Relaxed structures from a DFT study of these cases:
- a C dangling bond (backed by three Si) with added Cl near the interface of Al2O3 on 4H-SiC(0001)
- a C dangling bond (backed by three Si) near the interface of Al2O3 on 4H-SiC(0001)

They can include metastable forms and reference structures, such as a clean host or a free molecule. Learned potentials proposed many of the starting structures, and made any amorphous part.

A periodic cell (Al50C75ClH3O81Si75), relaxed in r2SCAN:
285
Lattice="11.0974 0 0 -0.4268 11.0892 0 0.2194 0.2714 24.2736" pbc="T T T"
C 8.153 0.803 0.104
C 4.3 4.435 0.149
C 7.304 3.734 0.225
C 0.41 8.198 0.198
C 5.565 9.634 0.203
C 0.034 0.092 0.309
C 2.158 2.289 0.324
C 10.312 3.079 0.263
C 6.474 6.679 0.257
C 3.419 7.503 0.289
C 8.652 8.918 0.267
C 2.541 10.428 0.335
C 5.143 1.517 0.439
C 1.28 5.238 0.387
C 9.444 5.977 0.442
Si 6.488 0.249 0.826
Si 8.591 2.52 0.808
Si 4.731 6.188 0.781
Si 6.874 8.41 0.82
Si 0.426 1.841 0.948
Si 5.606 3.303 0.885
Si 2.631 4.023 0.906
Si 7.715 5.451 0.913
Si 1.685 7.013 0.873
Si 3.9 9.193 0.921
Si 0.829 9.867 0.926
Si 8.975 10.684 0.854
Si 3.418 1.051 1
Si 9.892 7.699 0.989
Si 10.694 4.744 1.077
C 6.446 0.304 2.742
C 8.578 2.52 2.744
C 4.717 6.224 2.72
C 6.884 8.444 2.738
C 3.433 1.052 2.844
C 0.459 1.798 2.822
C 5.583 3.274 2.777
C 2.6 4.011 2.798
C 7.713 5.471 2.803
C 1.73 6.97 2.784
C 3.867 9.203 2.794
C 0.873 9.918 2.809
C 8.995 10.671 2.763
C 10.699 4.744 2.904
C 9.857 7.707 2.851
Si 1.723 0.552 3.446
Si 9.839 1.302 3.42
Si 6.873 2.033 3.386
Si 3.882 2.791 3.435
Si 8.978 4.236 3.449
Si 6 5.003 3.409
Si 3.024 5.747 3.403
Si 8.14 7.205 3.422
Si 5.163 7.948 3.376
Si 2.162 8.689 3.429
Si 10.265 9.438 3.439
Si 7.294 10.165 3.396
Si 4.316 10.911 3.424
Si 0.899 3.515 3.464
Si 0.04 6.483 3.473
C 1.739 0.556 5.328
C 9.847 1.304 5.317
C 6.864 2.036 5.293
C 3.882 2.783 5.322
C 0.899 3.516 5.344
C 8.99 4.25 5.336
C 6.005 5.003 5.306
C 3.026 5.741 5.308
C 8.141 7.213 5.318
C 5.16 7.951 5.286
C 2.172 8.69 5.321
C 10.275 9.441 5.325
C 7.292 10.167 5.296
C 4.309 10.912 5.311
C 0.041 6.479 5.35
Si 6.443 0.31 5.928
Si 3.452 1.053 5.936
Si 0.462 1.789 5.949
Si 8.562 2.529 5.948
Si 5.594 3.277 5.933
Si 7.713 5.491 5.946
Si 4.732 6.233 5.937
Si 9.849 7.713 5.949
Si 6.861 8.445 5.936
Si 3.884 9.183 5.936
Si 0.89 9.918 5.948
Si 8.994 10.668 5.94
Si 2.605 4.018 5.95
Si 10.706 4.748 5.958
Si 1.75 6.966 5.957
C 6.438 0.31 7.813
C 3.455 1.055 7.817
C 0.469 1.788 7.83
C 8.561 2.533 7.837
C 5.6 3.283 7.821
C 2.607 4.016 7.837
C 10.708 4.749 7.841
C 7.724 5.498 7.831
C 4.737 6.235 7.83
C 1.752 6.961 7.845
C 9.855 7.715 7.827
C 6.861 8.449 7.827
C 3.884 9.186 7.83
C 0.898 9.913 7.829
C 8.998 10.669 7.822
Si 5.168 1.554 8.434
Si 10.716 11.144 8.448
Si 8.136 0.8 8.453
Si 2.182 2.287 8.453
Si 10.277 3.017 8.451
Si 7.299 3.789 8.482
Si 4.318 4.508 8.46
Si 1.319 5.236 8.478
Si 9.429 5.996 8.47
Si 6.447 6.723 8.477
Si 3.458 7.463 8.473
Si 0.466 8.188 8.47
Si 8.57 8.942 8.459
Si 5.588 9.68 8.477
Si 2.602 10.421 8.458
C 8.125 0.795 10.347
C 5.17 1.567 10.301
C 10.272 3.005 10.33
C 9.447 6.013 10.345
C 8.57 8.95 10.337
C 10.727 11.131 10.331
C 2.19 2.291 10.358
C 7.31 3.808 10.407
C 4.319 4.503 10.357
C 1.316 5.22 10.387
C 6.454 6.723 10.365
C 3.452 7.463 10.374
C 0.479 8.179 10.368
C 5.583 9.683 10.39
C 2.605 10.431 10.354
Si 3.479 1.068 10.943
Si 0.471 1.776 10.912
Si 8.563 2.517 10.905
Si 9.002 10.665 10.927
Si 6.411 0.329 10.982
Si 5.603 3.276 10.96
Si 2.613 4.011 10.957
Si 10.678 4.74 10.976
Si 4.753 6.234 10.97
Si 1.748 6.936 10.985
Si 9.855 7.736 10.983
Si 6.868 8.445 11.016
Si 3.875 9.19 10.98
Si 0.91 9.901 10.967
Si 7.771 5.56 11.067
H 0.491 1.735 12.39
H 4.714 6.201 12.464
O 6.227 0.46 12.626
O 3.608 1.138 12.607
O 8.483 2.431 12.566
O 5.572 3.166 12.632
O 2.742 4.007 12.633
O 10.549 4.667 12.563
O 9.76 7.91 12.639
O 6.91 8.335 12.616
O 3.765 9.299 12.631
O 0.917 9.722 12.618
O 9.112 10.736 12.561
O 7.968 5.747 12.697
O 1.842 6.89 12.651
Al 4.289 10.911 13.54
Al 3.919 2.822 13.586
Al 8.107 7.467 13.567
Al 6.907 2.247 13.669
Al 9.363 4.07 13.714
Al 2.081 8.522 13.677
Al 10.189 9.443 13.72
Al 9.605 1.047 13.766
Al 2.571 5.439 13.915
O 10.348 2.622 14.21
O 10.509 11.132 14.45
O 7.999 0.984 14.574
O 5.026 1.762 14.6
O 7.732 3.698 14.57
O 8.719 8.913 14.641
O 2.782 10.177 14.628
O 3.883 4.337 14.727
O 2.941 7.105 14.722
O 2.084 1.703 14.791
O 0.537 8.822 14.797
Al 1.141 11.047 14.829
O 1.252 4.601 14.927
Al 0.775 2.835 15.043
O 9.706 5.221 15.133
O 5.283 10.312 15.061
O 7.593 6.847 15.236
Al 7.802 5.136 15.648
Al 6.726 11.139 15.752
Al 0.139 5.555 15.937
Al 3.952 9.572 16.03
Al 8.161 8.35 16.242
Al 4.789 1.457 16.31
Al 4.413 4.42 16.399
O 6.197 4.441 16.519
Al 2.876 7.177 16.485
O 1.022 6.924 16.589
Al 0.434 8.653 16.643
O 0.691 10.694 16.639
O 0.081 2.428 16.678
O 6.481 1.439 16.758
O 4.581 7.967 16.833
O 2.388 8.91 16.872
O 7.387 9.992 16.923
O 3.681 11.086 17.005
O 9.735 8.456 17.109
O 4.083 2.827 17.193
O 8.595 4.784 17.348
O 3.225 5.54 17.26
Al 7.138 3.049 17.359
Al 0.454 0.984 17.563
O 0.249 4.806 17.591
O 8.727 2.33 17.736
Al 10.069 3.541 17.669
O 7.274 7.372 17.755
Al 2.138 10.546 17.759
O 2.059 1.167 18.3
Al 5.61 7.738 18.259
Al 1.811 5.222 18.396
Al 8.34 6.144 18.466
O 0.525 8.879 18.633
Al 3.376 2.262 18.724
Al 7.098 10.268 18.686
O 10.486 0.346 18.848
Al 9.877 8.631 18.927
O 6.493 3.399 18.955
O 5.526 9.468 18.957
O 2.276 3.611 19.204
Al 9.136 1.575 19.337
O 10.466 2.9 19.329
O 9.694 6.894 19.32
O 2.641 10.069 19.338
O 7.43 0.809 19.449
O 5.305 6.407 19.53
O 8.261 9.286 19.541
O 4.669 1.24 19.582
O 1.705 6.455 19.694
Al 1.799 8.422 19.804
Al 4.269 10.484 19.765
Al 6.174 4.843 20.023
O 7.872 5.378 19.962
Al 0.913 2.918 20.143
Al 6.166 2.146 20.162
O 3.419 8.222 20.54
Al 10.534 11.204 20.624
O 5.016 3.613 20.824
O 1.249 1.278 20.877
O 10.191 9.492 20.921
Al 9.38 6.189 20.964
Al 4.447 7 21.035
O 9.562 1.068 21.094
O 0.702 4.221 21.247
Al 8.477 9.169 21.404
Al 1.528 5.849 21.463
O 1.366 9.043 21.49
O 4.448 10.316 21.512
O 7.429 2.448 21.587
O 3.44 5.666 21.68
O 10.98 6.851 21.69
O 8.278 7.388 21.697
O 5.759 7.949 21.846
O 7.242 10.381 21.923
O 6.358 5.217 22.03
O 9.284 4.699 22.076
Al 2.995 9.324 22.065
Al 8.291 0.965 22.328
Al 4.524 4.412 22.393
Al 1.839 1.025 22.547
Al 7.692 3.985 22.52
Al -0.051 8.534 22.477
Al 5.731 9.648 22.509
Al 6.882 6.856 22.611
Al 10.887 4.205 22.784
Cl 5.084 1.835 22.917
O 0.3 0.434 23.105
O 2.307 2.602 23.109
O 3.551 8.065 23.137
O 9.322 9.163 23.12
O 2.523 10.803 23.106
O 1.183 5.333 23.245
H 9.729 6.292 23.629

A periodic cell (Al50C75ClH3O81Si75, charge -1, net moment 1 μB), relaxed in r2SCAN:
285
Lattice="11.0974 0 0 -0.4268 11.0892 0 0.2194 0.2714 24.2736" pbc="T T T"
C 8.131 0.768 0.14
C 10.313 3.099 0.21
C 7.27 3.711 0.194
C 4.165 4.461 0.161
C 6.442 6.636 0.19
C 0.417 8.193 0.186
C 5.56 9.591 0.239
C 11.07 0.104 0.321
C 3.404 7.534 0.323
C 8.634 8.888 0.299
C 5.115 1.479 0.367
C 2.175 2.318 0.367
C 9.424 5.965 0.443
C 1.294 5.226 0.479
C 2.581 10.388 0.513
Si 6.468 0.219 0.828
Si 8.575 2.502 0.782
Si 5.537 3.286 0.786
Si 4.694 6.19 0.762
Si 6.856 8.371 0.822
Si 0.416 1.841 0.894
Si 7.685 5.426 0.885
Si 1.687 7.019 0.899
Si 0.828 9.899 0.858
Si 8.948 10.664 0.91
Si 3.41 1.026 0.994
Si 9.878 7.685 0.999
Si 3.912 9.186 0.998
Si 2.605 4.021 1.098
Si 10.669 4.727 1.069
C 8.569 2.512 2.73
C 5.553 3.257 2.728
C 4.7 6.218 2.721
C 6.425 0.288 2.752
C 0.451 1.799 2.8
C 7.693 5.456 2.788
C 1.721 6.972 2.805
C 6.87 8.413 2.751
C 0.855 9.919 2.788
C 8.964 10.648 2.804
C 3.428 1.055 2.856
C 2.586 4.004 2.917
C 10.689 4.737 2.904
C 9.854 7.692 2.859
C 3.875 9.189 2.864
Si 1.71 0.549 3.438
Si 9.828 1.29 3.413
Si 6.855 2.024 3.364
Si 8.961 4.226 3.441
Si 5.98 4.983 3.39
Si 3.018 5.757 3.444
Si 8.128 7.186 3.425
Si 5.159 7.928 3.408
Si 2.15 8.697 3.441
Si 10.253 9.43 3.444
Si 7.268 10.144 3.414
Si 4.305 10.906 3.45
Si 3.883 2.772 3.467
Si 0.868 3.499 3.496
Si 0.031 6.473 3.485
C 1.725 0.55 5.33
C 9.835 1.297 5.317
C 6.849 2.029 5.287
C 3.876 2.771 5.349
C 8.975 4.241 5.334
C 5.988 4.987 5.301
C 3.016 5.741 5.338
C 8.13 7.201 5.324
C 5.151 7.935 5.316
C 2.155 8.687 5.336
C 10.264 9.431 5.333
C 7.271 10.154 5.314
C 4.295 10.907 5.336
C 0.879 3.505 5.367
C 0.03 6.469 5.361
Si 6.428 0.304 5.944
Si 8.546 2.52 5.948
Si 5.585 3.266 5.947
Si 7.697 5.478 5.948
Si 8.979 10.659 5.945
Si 3.438 1.044 5.957
Si 0.446 1.777 5.962
Si 2.593 4.009 5.967
Si 10.688 4.74 5.969
Si 4.724 6.22 5.96
Si 1.737 6.964 5.975
Si 9.837 7.704 5.957
Si 6.85 8.433 5.957
Si 3.872 9.175 5.953
Si 0.875 9.915 5.959
C 6.425 0.304 7.831
C 3.439 1.047 7.837
C 0.455 1.778 7.841
C 8.544 2.525 7.84
C 5.587 3.273 7.835
C 10.693 4.742 7.848
C 7.708 5.488 7.835
C 9.841 7.709 7.833
C 6.85 8.44 7.847
C 3.872 9.178 7.847
C 0.884 9.908 7.84
C 8.985 10.663 7.83
C 2.594 4.006 7.852
C 4.727 6.222 7.851
C 1.74 6.955 7.857
Si 8.122 0.794 8.47
Si 5.154 1.547 8.457
Si 2.166 2.28 8.473
Si 10.261 3.008 8.455
Si 7.281 3.78 8.496
Si 4.306 4.496 8.485
Si 1.307 5.229 8.489
Si 9.414 5.989 8.473
Si 6.436 6.713 8.495
Si 3.448 7.456 8.492
Si 0.453 8.181 8.478
Si 8.558 8.939 8.475
Si 5.576 9.672 8.5
Si 2.588 10.411 8.477
Si 10.701 11.136 8.464
C 5.152 1.558 10.323
C 10.255 2.998 10.327
C 9.433 6.007 10.343
C 10.713 11.125 10.347
C 8.11 0.791 10.366
C 2.173 2.285 10.376
C 7.286 3.8 10.417
C 4.305 4.491 10.384
C 1.307 5.213 10.39
C 6.444 6.715 10.382
C 3.443 7.457 10.389
C 0.467 8.17 10.367
C 8.562 8.95 10.352
C 5.572 9.676 10.417
C 2.591 10.42 10.37
Si 0.451 1.774 10.923
Si 8.546 2.518 10.913
Si 6.394 0.326 11.013
Si 3.461 1.058 10.963
Si 5.58 3.261 11.016
Si 2.598 4.005 10.987
Si 10.668 4.734 10.97
Si 4.741 6.226 10.989
Si 1.736 6.928 10.994
Si 9.847 7.728 10.988
Si 6.864 8.437 11.037
Si 3.862 9.184 11.013
Si 0.895 9.888 10.977
Si 8.991 10.666 10.96
Si 7.763 5.547 11.07
H 0.456 1.749 12.401
H 4.707 6.199 12.482
O 3.568 1.115 12.621
O 8.465 2.468 12.569
O 10.547 4.65 12.55
O 9.77 7.897 12.636
O 6.929 8.315 12.631
O 0.898 9.692 12.623
O 9.111 10.757 12.591
O 6.211 0.466 12.653
O 5.547 3.134 12.678
O 2.707 4.011 12.658
O 7.988 5.713 12.699
O 1.831 6.887 12.651
O 3.743 9.294 12.661
Al 8.134 7.466 13.596
Al 4.288 10.964 13.61
Al 6.913 2.296 13.678
Al 3.723 2.738 13.725
Al 9.289 4.135 13.676
Al 2.102 8.528 13.681
Al 10.262 9.428 13.74
Al 9.621 1.058 13.812
Al 2.572 5.452 13.932
O 10.296 2.672 14.237
O 10.595 11.158 14.428
O 7.991 1.024 14.592
O 7.678 3.746 14.565
O 8.787 8.892 14.647
O 2.783 10.246 14.638
O 4.887 1.701 14.698
O 2.107 1.891 14.685
O 2.972 7.118 14.691
O 3.822 4.301 14.79
O 0.555 8.708 14.8
Al 1.226 11.209 14.844
O 1.193 4.693 14.902
Al 0.725 2.945 15.048
O 9.629 5.351 15.018
O 5.306 10.342 15.088
O 7.523 6.889 15.24
Al 7.729 5.173 15.66
Al 0.04 5.675 15.835
Al 6.724 11.198 15.797
Al 3.987 9.618 16.069
Al 8.169 8.381 16.25
Al 3.016 7.209 16.45
Al 4.751 1.474 16.457
Al 4.373 4.397 16.466
O 6.153 4.407 16.592
O 1.119 6.875 16.647
Al 0.532 8.645 16.624
O 0.858 10.821 16.585
O 0.134 2.492 16.684
O 4.679 8.017 16.74
O 6.457 1.47 16.816
O 2.446 8.904 16.863
O 7.476 10.026 16.88
O 9.809 8.422 17.097
O 3.692 11.07 17.093
O 3.263 5.595 17.216
O 8.537 4.894 17.285
O 4.08 2.844 17.367
Al 7.081 3.069 17.455
O -0.004 4.939 17.465
Al 0.527 1.035 17.567
Al 9.984 3.567 17.638
O 8.675 2.39 17.729
O 7.315 7.492 17.793
Al 2.139 10.563 17.887
Al 1.625 5.407 18.104
Al 5.504 7.743 18.315
Al 8.57 6.349 18.357
O 10.42 0.225 18.506
O 2.089 1.179 18.459
O 0.684 9.037 18.535
Al 7.286 10.173 18.655
Al 3.239 2.487 18.95
O 1.977 3.807 18.852
Al 10.046 8.854 18.9
O 5.711 9.465 18.983
O 6.454 3.333 19.189
Al 9.376 1.398 19.305
O 10.4 2.928 19.298
O 7.691 0.705 19.369
O 5.587 6.185 19.442
O 9.834 7.109 19.373
O 3.81 7.805 19.424
O 2.74 10.027 19.441
O 1.544 6.548 19.46
Al 2.066 8.325 19.522
O 8.477 9.348 19.625
O 5.022 1.024 19.688
O 8.265 5.342 19.782
Al 4.403 10.378 19.786
Al 6.623 4.903 19.967
Al 6.518 1.8 20.084
Al 0.835 3.193 20.059
O 3.386 2.756 20.725
Al 4.465 6.833 20.696
Al 9.395 6.207 20.922
O 0.999 1.739 21.021
O 9.634 0.832 21.093
O 0.734 4.502 21.19
Al 1.439 6.235 21.219
O 10.482 9.531 21.167
O 1.764 8.237 21.384
Al 8.584 9.174 21.435
O 3.282 5.763 21.489
O 4.329 10.014 21.517
O 7.472 2.282 21.612
O 8.215 7.366 21.628
Al -0.224 11.313 21.553
Al 2.6 1.604 21.787
O 6.543 5.021 21.771
O 5.597 7.712 21.78
O 10.88 6.76 21.856
O 7.184 10.228 21.968
O 9.289 4.659 22.066
O 1.788 10.971 22.085
Al 2.76 9.505 22.21
Al 8.379 0.8 22.361
Al 7.732 3.86 22.494
Al 6.827 6.696 22.493
Al -0.039 8.426 22.515
Al 5.619 9.413 22.55
Al 10.928 4.327 22.723
Al 3.222 4.485 22.729
Cl 5.08 1.528 22.832
O 10.934 0.47 23.224
O 2.525 2.799 23.159
O 3.619 8.338 23.248
O 9.3 9.03 23.173
O 1.499 5.23 23.282
H 9.684 6.284 23.63

A periodic cell (Al50C75ClH3O81Si75, charge -1, net moment 1 μB), relaxed in r2SCAN:
285
Lattice="11.0974 0 0 -0.4268 11.0892 0 0.2194 0.2714 24.2736" pbc="T T T"
C 8.144 0.789 0.118
C 4.274 4.385 0.094
C 10.3 3.057 0.234
C 7.299 3.724 0.228
C 0.41 8.169 0.202
C 5.569 9.613 0.224
C 0.04 0.075 0.318
C 6.472 6.659 0.26
C 3.413 7.478 0.28
C 8.654 8.912 0.285
C 2.555 10.4 0.34
C 2.153 2.179 0.408
C 1.272 5.184 0.355
C 9.44 5.961 0.445
C 5.163 1.478 0.462
Si 4.72 6.141 0.739
Si 8.577 2.507 0.803
Si 5.59 3.283 0.845
Si 6.87 8.386 0.824
Si 8.967 10.672 0.85
Si 6.496 0.219 0.867
Si 0.407 1.82 0.936
Si 2.626 3.952 0.865
Si 7.707 5.434 0.913
Si 1.686 6.97 0.858
Si 3.905 9.16 0.923
Si 0.844 9.841 0.918
Si 3.445 0.998 1.022
Si 9.891 7.681 0.993
Si 10.688 4.717 1.059
C 8.577 2.504 2.744
C 4.715 6.197 2.702
C 6.889 8.423 2.745
C 6.457 0.276 2.771
C 0.458 1.784 2.821
C 5.58 3.251 2.761
C 2.597 3.986 2.781
C 7.712 5.452 2.805
C 1.729 6.943 2.774
C 3.87 9.179 2.799
C 0.877 9.898 2.804
C 9.004 10.659 2.764
C 3.447 1.026 2.865
C 10.698 4.722 2.893
C 9.858 7.689 2.854
Si 1.727 0.533 3.443
Si 9.835 1.288 3.42
Si 6.871 2.017 3.385
Si 3.885 2.774 3.43
Si 8.977 4.219 3.445
Si 5.996 4.979 3.398
Si 3.026 5.72 3.388
Si 8.14 7.183 3.424
Si 5.165 7.919 3.37
Si 2.165 8.664 3.422
Si 10.269 9.421 3.437
Si 7.304 10.141 3.406
Si 4.327 10.881 3.438
Si 0.902 3.499 3.458
Si 0.041 6.461 3.466
C 1.739 0.539 5.327
C 9.848 1.289 5.319
C 6.864 2.021 5.295
C 3.883 2.766 5.321
C 0.901 3.5 5.34
C 8.991 4.233 5.335
C 6.004 4.984 5.301
C 3.028 5.721 5.3
C 0.042 6.461 5.345
C 8.143 7.195 5.32
C 5.162 7.93 5.285
C 2.172 8.671 5.317
C 10.277 9.425 5.324
C 7.298 10.148 5.304
C 4.312 10.89 5.321
Si 6.446 0.293 5.933
Si 3.454 1.037 5.938
Si 0.464 1.774 5.948
Si 8.561 2.515 5.949
Si 5.594 3.261 5.935
Si 2.607 4.001 5.948
Si 7.712 5.473 5.944
Si 4.732 6.213 5.936
Si 9.851 7.696 5.946
Si 6.863 8.426 5.939
Si 3.885 9.161 5.937
Si 0.892 9.901 5.946
Si 8.997 10.651 5.943
Si 10.707 4.732 5.955
Si 1.753 6.947 5.952
C 6.439 0.295 7.817
C 3.456 1.041 7.819
C 0.47 1.775 7.829
C 8.56 2.519 7.838
C 5.599 3.269 7.824
C 2.608 4.002 7.836
C 10.71 4.735 7.838
C 7.723 5.483 7.829
C 4.737 6.219 7.832
C 1.755 6.946 7.839
C 9.856 7.702 7.823
C 6.861 8.434 7.83
C 3.884 9.169 7.831
C 0.9 9.898 7.826
C 9 10.656 7.823
Si 5.169 1.541 8.442
Si 10.718 11.131 8.448
Si 8.135 0.787 8.458
Si 2.183 2.275 8.456
Si 10.277 3.004 8.451
Si 7.296 3.776 8.488
Si 4.318 4.492 8.469
Si 1.323 5.223 8.477
Si 9.429 5.984 8.466
Si 6.448 6.707 8.481
Si 3.459 7.449 8.478
Si 0.468 8.172 8.466
Si 8.571 8.93 8.461
Si 5.587 9.664 8.483
Si 2.604 10.406 8.459
C 8.121 0.786 10.349
C 5.169 1.555 10.308
C 10.27 2.997 10.328
C 9.448 6.006 10.337
C 8.571 8.943 10.338
C 10.727 11.121 10.328
C 2.19 2.282 10.359
C 7.305 3.799 10.409
C 4.318 4.489 10.369
C 1.322 5.212 10.382
C 6.456 6.71 10.37
C 3.454 7.452 10.378
C 0.48 8.164 10.358
C 5.581 9.668 10.393
C 2.606 10.418 10.354
Si 3.478 1.057 10.947
Si 0.47 1.767 10.91
Si 8.557 2.51 10.907
Si 9.002 10.662 10.933
Si 6.405 0.314 10.995
Si 5.598 3.261 10.991
Si 2.611 4.002 10.974
Si 10.684 4.736 10.965
Si 4.754 6.222 10.977
Si 1.751 6.926 10.992
Si 9.858 7.729 10.984
Si 6.87 8.435 11.018
Si 3.873 9.18 10.998
Si 0.909 9.885 10.959
Si 7.778 5.55 11.069
H 0.49 1.732 12.385
H 4.719 6.196 12.47
O 6.213 0.423 12.63
O 3.59 1.119 12.605
O 8.473 2.437 12.562
O 2.712 4.005 12.647
O 10.57 4.688 12.55
O 9.769 7.918 12.635
O 6.919 8.325 12.616
O 3.752 9.296 12.648
O 0.907 9.694 12.601
O 9.115 10.755 12.563
O 5.57 3.152 12.652
O 8.001 5.739 12.696
O 1.849 6.888 12.655
Al 8.138 7.497 13.577
Al 4.286 10.929 13.566
Al 6.913 2.316 13.689
Al 3.766 2.757 13.683
Al 9.364 4.143 13.707
Al 2.07 8.544 13.693
Al 10.233 9.476 13.721
Al 9.613 1.085 13.758
Al 2.57 5.463 13.933
O 10.343 2.671 14.182
O 10.576 11.196 14.395
O 8 1.024 14.573
O 4.989 1.747 14.622
O 7.749 3.75 14.572
O 8.741 8.963 14.628
O 2.773 10.245 14.631
O 2.146 1.852 14.699
O 3.863 4.347 14.747
O 2.934 7.131 14.736
O 0.532 8.815 14.797
O 1.241 4.654 14.94
Al 1.185 11.175 14.874
Al 0.759 2.901 15.03
O 9.725 5.286 15.11
O 5.275 10.344 15.1
O 7.617 6.893 15.232
Al 7.829 5.184 15.673
Al 6.73 11.185 15.759
Al 0.133 5.594 15.97
Al 3.936 9.623 16.08
Al 8.176 8.421 16.242
Al 4.813 1.474 16.348
Al 4.426 4.446 16.412
O 6.215 4.472 16.523
Al 2.874 7.21 16.504
O 0.093 2.435 16.632
O 1.016 6.957 16.624
Al 0.438 8.694 16.638
O 0.726 10.819 16.623
O 6.511 1.495 16.776
O 4.567 8.004 16.87
O 2.376 8.952 16.852
O 7.386 10.04 16.918
O 3.648 11.134 17.047
O 9.75 8.562 17.103
O 4.087 2.849 17.2
O 8.655 4.883 17.34
O 3.232 5.566 17.265
Al 7.161 3.117 17.414
O 0.268 4.813 17.622
Al 0.386 1.036 17.675
Al 10.131 3.524 17.701
O 7.286 7.45 17.731
Al 2.075 10.557 17.827
O 8.739 2.425 17.854
Al 5.628 7.78 18.284
O 2.03 1.186 18.404
Al 1.835 5.233 18.416
Al 8.454 6.306 18.43
O 0.585 9.035 18.606
O 9.836 11.204 18.6
Al 3.389 2.273 18.733
Al 7.106 10.325 18.685
Al 9.894 9 18.917
O 5.536 9.52 18.949
O 6.511 3.5 18.985
O 10.729 2.6 19.199
O 2.346 3.651 19.238
Al 9.235 1.424 19.334
O 9.722 7.15 19.336
O 2.707 10.072 19.358
O 7.447 0.847 19.486
O 4.707 1.297 19.59
O 5.336 6.464 19.569
O 8.21 9.339 19.593
O 1.663 6.5 19.663
Al 1.796 8.468 19.816
Al 4.308 10.552 19.761
O 7.982 5.486 19.894
Al 6.268 4.94 20.097
Al 6.187 2.242 20.18
Al 1.056 2.862 20.218
O 3.377 8.198 20.595
O 5.102 3.667 20.882
Al 9.37 6.293 20.919
O 1.308 1.272 21.021
O 10.189 9.612 20.997
O 0.567 4.259 21.15
Al 4.429 6.987 21.084
O 9.585 1.09 21.174
Al 1.484 5.854 21.409
Al 8.47 9.234 21.397
Al 10.637 11.275 21.424
O 1.342 9.101 21.514
O 4.45 10.312 21.5
O 7.452 2.51 21.594
O 3.348 5.671 21.643
O 10.988 6.867 21.698
O 8.318 7.482 21.746
O 6.528 5.316 21.95
O 5.745 7.965 21.884
O 7.224 10.414 21.954
O 9.251 4.782 22.082
Al 2.985 9.363 22.06
O 2.787 2.932 22.245
Al 8.21 1.014 22.329
Al 4.069 4.144 22.287
Al 7.667 4.053 22.52
Al -0.047 8.506 22.484
Al 5.72 9.66 22.52
Al 6.914 6.894 22.606
Al 2.137 1.379 22.674
Al 10.817 4.244 22.732
Cl 5.26 1.582 22.944
O 0.473 0.573 23.14
O 3.525 8.088 23.145
O 2.564 10.876 23.131
O 1.159 5.281 23.215
O 9.356 9.26 23.15
H 9.708 6.283 23.632
